First-principles data

We ran r2SCAN+U+rVV10 on LiMn₅I₁₂ in C2/m and found that its Fermi-level density of states is 0.44 per eV per atom.